Calculated properties

HSE06 (relaxed in HSE06) predicts that interstitial H in amorphous InGaZnO4 (cooled at 270 K/ps) (168-atom sample no. 1) (remark: a learned potential made the glass; not checked against measurements; the RPA puts such levels lower in energy) has a level depth EC − ε(+1/-1) with each charge at its own most stable site (charge -1 limited to the hydride form) of -0.72 eV and a (+1/-1) charge transition level below the conduction band minimum, between the most stable site of each charge state of -0.55 eV.